Computed values

compound & symmetry & system & theory & remark & result \\
\hline
2L MoSi2N4 (parallel, AbBcBbA BcCaCcB) & - & sites lettered from the bottom, anions in capitals, doped by two symmetric gates, carriers at 300 K, atoms held fixed & rev-vdW-DF2 & not checked against measurements; rough if the carriers fill a light pocket & Fermi level position with respect to the VBM for 3×10¹³ holes/cm² -52 meV; Fermi level position with respect to the VBM for 1×10¹³ holes/cm² -3 meV; Fermi level position with respect to the VBM for 0.3×10¹³ holes/cm² 36 meV; EF − E_CBM at an electron doping of 0.3×10¹³ cm⁻² -27 meV; EF − E_CBM at an electron doping of 1×10¹³ cm⁻² 6 meV; EF − E_CBM at an electron doping of 3×10¹³ cm⁻² 43 meV \\
the gas-phase dissociation Ir(acac)(CO)2⁻ → Ir(acac)(CO)⁻ + CO & - & acac: acetylacetonato & ωB97M-V//ωB97X-D3(BJ) & not checked against measurements & dissociation energy D_0 1.69 eV \\
zinc-blende Si0.5Ge0.5 & - & substitutional sulfur on the silicon site (S_Si), an ordered alloy, net spin 1 μB at charge +1 and 0 μB at charge 0 & HSE06 hybrid DFT & such energies were too low in their lab check & vertical emission energy for radiative electron capture at charge state +1 0.28 eV; Franck-Condon photoionization energy for electron release from charge 0 0.33 eV; photon energy of vertical emission on hole capture at charge 0, if radiative 0.76 eV; vertical excitation energy from the VBM to the defect level, initial charge state +1 0.81 eV \\
Si(110) surface with all other sites capped by H & - & band of the bend of H bonded to two Si (one mode per cell) at the reacting site after the step SiH3* → SiH* + H2(g) (at two bonded surface atoms (Si-SiH3 and Si-H)), 1.3 nm² cell & GGA-PBEsol & not checked against measurements; the product may have lower forms; rough, from few k-points & in-plane IR intensity per cell (x + y) 1000 km/mol \\
perovskite GdScO3 & - & stress-free, space group Pnma, pseudocubic axes a ≤ b ≤ c, single domain at 0 K and fixed strain & GGA-PBEsol & - & smallest principal value of the zero-frequency dielectric tensor 22.3; intermediate principal static dielectric constant 26.0; max. principal static k-value 28.4 \\
gas-phase dissociative ionization e⁻ + AlHEt → AlH⁺ + C2H5 + 2 e⁻ & - & - & r2SCAN-D4//ωB97X-D3(BJ) & not checked against measurements & thermodynamic threshold (T = 0 K) 9.84 eV \\
4H-SiC & - & arsenic–vacancy defect pair (As_Si–V_Si), 4H polytype, charge -1, spin 1, on the quasi-cubic site of Si and the quasi-cubic site of Si, about C1 symmetry, nucleus: Si with 4 C at 1.83 to 1.90 Å, 4.92 Å from the atom with the most spin & PBEsol on HSE06 geometries & the isotropic part lacks core polarization & Fermi-contact hyperfine coupling a for silicon-29 12.1 MHz; anisotropic HF interaction constant b for ²⁹Si (defined by A∥ = a + 2b) 0.07 MHz \\
Zr2Ni2Sn & P4/mbm & - & r2SCAN meta-GGA & not checked against measurements; the lattice has imaginary phonons at 295 K in one or more functionals & Sharvin conductance per unit area through the (001) plane 0.716 ×10¹⁵ S/m²; Sharvin conductance per unit area through the (100) plane 0.281 ×10¹⁵ S/m²; Sharvin conductance per unit area through the (110) plane 0.269 ×10¹⁵ S/m²; Sharvin conductance per unit area through the (101) plane 0.656 ×10¹⁵ S/m²; Sharvin conductance per unit area through the (111) plane 0.610 ×10¹⁵ S/m²; ballistic conductance per area, mean over all planes 0.450 ×10¹⁵ S/m² \\
amorphous InGaZnO4 with a low mass density of 5.53 g cm⁻³ & - & Ga atom (bonded to 4 O; 3.89 Å from the defect) at an O vacancy holding one H (charge -1; as H on metal; the missing O was bonded to 1 In and 2 Ga; nearest metals Ga at 1.6 Å, In at 2.3 Å, Ga at 2.6 Å, Zn at 3.5 Å and Ga at 3.5 Å) & HSE06 on r2SCAN geometries & such values missed their lab check; a learned potential made the glass; metals trap two of the electrons, and in HSE06 such forms are almost never as stable as charge +1; includes a lasting rearrangement of the glass & ⁷¹Ga quadrupole coupling constant (C_Q) -15.5 MHz \\
MoO2(NH2)Cl* dissociation to MoO2(NH)Cl* and H* on the Mo/N termination of β-Mo2N(001) & - & - & harmonic transition-state theory on r2SCAN+rVV10//rev-vdW-DF2 & the same calculation in rev-vdW-DF2 missed its lab check on barriers & log10 of the forward rate constant in s⁻¹ at 200 °C -2.4; log10 of the forward rate constant in s⁻¹ at 300 °C 0.4; log10 of the forward rate constant in s⁻¹ at 400 °C 2.3 \\
3R-MoS2 & R3m & substitutional zinc on the molybdenum site (Zn_Mo) & r2SCAN+rVV10 with HSE06 band edges & - & highest stable defect charge state 0.00 e; lowest stable charge state q -2 e \\
F on O's site in amorphous Ga-Zn oxide (Ga:Zn = 1:2) & - & at an O site originally bonded to Zn at 1.90 Å, Zn at 1.92 Å, Zn at 1.95 Å, Zn at 2.04 Å & HISS & a learned potential made the glass; not checked against measurements; one site in one model; the ion has left its site, so it's more like an interstitial near a neutral vacancy & charge-state transition level (+/-) under the CBM -0.07 eV \\
perovskite SrTiO3 with 3 Ca for Sr in 8 formula units & - & one quasi-random cell, stress-free, space group Pm, pseudocubic axes a ≤ b ≤ c & GGA-PBEsol & not checked against measurements; the perovskite cell's tilts and polarity may come from its cation order; the cell is polar, so this may be a frozen ferroelectric's response; omits the quantum motion that keeps real SrTiO3 non-polar; includes local shifts around the defects & ionic polarization calculated from formal charges 16.5 μC/cm² \\
SiBr4 on a β-Si3N4(0001) substrate with NH2 and NH areal densities of 6.0 and 6.0 nm⁻², respectively & - & coverage 0.67 per nm², intact & r2SCAN+rVV10 & - & sum of the net atomic Bader charges over the adsorbate 0.00 e; vacuum level shift upon adsorption 0.09 eV \\
wurtzite ZnO & P63mc & Cu on Zn's site next to F on O's site, in its lowest form at each charge & HSEsol & not checked against measurements & relaxation volume of the defect with charge 0 5.1 Å3; biaxial strain coefficient of the formation energy, (001) plane, tensile strain positive, charge state q = 0 -81 meV/%; lowest slope of formation energy vs. tensile strain among defect orientations, uniaxial stress along [100], charge 0 -24 meV/%; dE_f/dε for uniaxial stress ∥ [100] (ε > 0 in tension, q = 0, max. over orientations) -21 meV/% \\
thermal ALD cycle RuCl4/purge/O2/purge/H2/purge for Ru growth on Ru(0001) & - & doses: 10 Pa for 2 s then 100 Pa for 10 s then 100 Pa for 10 s, with 5 s purges & a mean-field microkinetic model on rev-vdW-DF2 (worse than guessing on published processes) & this model missed its lab check; by-products leave only because the model's crowding weakens their binding; self-limited growth & net Ru deposition per ALD cycle at 200 °C 0.74 atoms/nm² \\
In-Ga-Zn oxide (amorphous, 1:1:2 metal atomic ratio) & - & Zn atom (bonded to 4 O; 3.95 Å from the defect) at interstitial H (charge +1; as a hydroxyl; nearest metals Zn at 2.3 Å, In at 2.6 Å, In at 2.8 Å, Ga at 2.8 Å and Zn at 3.3 Å) & LAK on r2SCAN geometries & such values missed their lab check; a learned potential made the glass & nuclear quadrupole coupling constant C_Q of ⁶⁷Zn 21.1 MHz \\
Cu at the Σ11 (332)[1-10] symmetric tilt grain boundary in bcc Mo & - & substituting for Mo 2.5 Å from the boundary plane, one solute atom per 0.93 nm² & r2SCAN meta-GGA & this method missed its lab check & segregation energy ΔE_seg from a bulk Mo substitutional site (negative if bound) -0.34 eV \\
bare RuAl(110) & - & F atom (bonded to 2 Al and Ru of the surface) of reacted WF6 (split into F4W (on Al and Ru) and 2 × F (on Al and Ru)), coverage 1.00 per nm² & r2SCAN on r2SCAN+rVV10 geometries & other products may be lower & initial-state Bader charge of F (no core hole) -0.89 e; final-state Bader charge of F, including the core-hole charge -0.14 e; Bader electrons gained by the adsorbate upon core-hole creation (overestimates the charge transfer) 0.32 \\
La+V co-substituted ZrO2 with the tetragonal P42/nmc structure (cation-site fractions: 6.25% La, 6.25% V) & - & stress-free, one quasi-random Zr28La2V2O64 cell & GGA-PBEsol & not checked against measurements & average high-frequency dielectric constant ε∞ 5.62 \\
isolated slab with 5 metal-atom layers built from bulk ferroelectric Pca21 HfO2 in the (111) orientation & - & polar axis c, with 3 H2O taken up on each face per 45 Å² cell & r2SCAN+rVV10 & not checked against measurements; sensitive to the arrangement of H; the k-mesh can miss a band edge & ionization potential of the positively poled surface 4.90 eV; ionization potential of the negatively polarized surface 7.00 eV; P+ surface electron affinity 1.13 eV; electron affinity of the negative polar surface 3.22 eV; theoretical band gap (counting any surface states) 3.8 eV \\
CH3-covered W(110) & - & 1.14 nm² cell & rev-vdW-DF2 & lies above a mixture of thinner and denser layers in rev-vdW-DF2 & average adsorption energy per adsorbate at a coverage of 11.4 nm⁻² (negative if bound) -1.84 eV \\
wurtzite Al0.86Sc0.14N(0001) film sandwiched between two Mo(111) electrodes under short-circuit boundary conditions & - & 8 cation planes thick, ordered alloy with zigzag chains of the rarer cation, bcc Mo strained to fit the film, abrupt single-domain model & r2SCAN+rVV10 & not checked against measurements; the electrode is strained by up to 5.8% & out-of-plane internal field E_int in the film (positive if parallel to the polarization) -1.4 MV/cm \\
a-Al2O3 slab with 7.2 surface OH per nm² & - & reaction O-H* + SiMe2(C2H4CF3)(NMe2) → O-SiMe2(C2H4CF3)* + HNMe2 (SiMe2(C2H4CF3)(NMe2) = (dimethylamino)dimethyl(3,3,3-trifluoropropyl)silane), 1.11 nm² cell, gas at 10 Pa & transition-state theory on ωB97M-V//r2SCAN+rVV10 & r2SCAN+rVV10 missed its lab check on sticking probabilities; a higher saddle may lie on the way; one patch of a glass that a learned potential made; the saddle covers only part of the step; the slab has a lower form & Arrhenius activation energy at 250 °C, relative to the adsorbed state 0.88 eV; common logarithm of the forward reaction rate coefficient (per second, from the adsorbed state) at 250 °C 2.9; log kb (base 10, backward reaction, s⁻¹) at 250 °C 12.5; log10 of the reactive sticking probability at 250 °C -4.3 \\
gaseous GeMe2Cl2 & - & name: dichlorodimethylgermane & binary-encounter-Bethe (BEB) theory on Hartree-Fock orbitals with an ωB97M-V threshold & not checked against measurements & maximum total electron ionization cross section σ_max 14.8 Å²; peak position of the electron-impact ionization cross section 70 eV \\
dissociation of adsorbed CF4 into adsorbed CF3 and F on Rh(211) & - & - & harmonic transition-state theory on rev-vdW-DF2 & this method missed its lab check on barriers & log10 of the forward rate constant in s⁻¹ at 200 °C -2.9; log10 of the forward rate constant in s⁻¹ at 300 °C 0.0; log10 of the forward rate constant in s⁻¹ at 400 °C 2.0; log10 of the reverse rate constant in s⁻¹ at 300 °C, per site at unit coverages -7.0; log10 of the reaction probability per gas-surface collision at 300 °C -13.3 \\
gas-phase reaction Co(iPr-amd)3 → Co(iPr-amd)2 + iPr-amd & - & iPr-amd: N,N'-diisopropylacetamidinato & ωB97M-V//PBE0-D3(BJ) & not checked against measurements; the functionals disagree widely & reaction enthalpy for bond cleavage at 298 K 160.6 kJ mol⁻¹; reaction Gibbs free energy at 298 K and 1 bar 70 kJ mol⁻¹; reaction Gibbs free energy at 500 K and 1 bar 12 kJ mol⁻¹; reaction Gibbs free energy at 700 K and 1 bar -43 kJ mol⁻¹ \\
gas-phase dissociative electron attachment e⁻ + SiF3(OtBu) → SiF2(OtBu)⁻ + F & - & - & r2SCAN-D4//ωB97X-D3(BJ) & not checked against measurements & thermodynamic threshold (T = 0 K) 5.15 eV \\
the Σ13 (510)[001] symmetric tilt grain boundary in C11b MoSi2 & - & - & RPBE & not checked against measurements & grain boundary energy per unit area 1.497 J m⁻² \\
reaction cyclo[CCCHCHCH]* → CHCHCHCC* on δ-Ni2Si(100) & - & - & non-spin-polarized r2SCAN+rVV10//rev-vdW-DF2 & the same calculation in rev-vdW-DF2 missed its lab check; these minima needn't be the lowest & forward activation energy from the local minimum immediately preceding the transition state 1.319 eV; reverse reaction barrier, Eb,rev, from the minimum reached by downhill relaxation from the TS to the product side 0.214 eV \\
pair of neutral Ge and In atoms in vacuum & - & lowest electronic state found, spin-unrestricted & scalar-relativistic r2SCAN & - & ⟨S²⟩ at 0.8 Å 0.75; ⟨S²⟩ at 0.9 Å 0.76; ⟨S²⟩ at 1 Å 0.76; ⟨S²⟩ at 1.1 Å 0.76; ⟨S²⟩ at 1.2 Å 0.76; ⟨S²⟩ at 1.3 Å 0.76 \\
InF3(01-12) & - & reaction In(acac)* + F* + Sn(acac)2(g) → In(acac)2* + SnF(acac)(g) at a top In atom (originally bonded to 6 F), 1.17 nm² cell & r2SCAN+rVV10 & not checked against measurements; a state may be metastable; crowded by its periodic images & reaction energy for uptake of the ligand -0.14 eV \\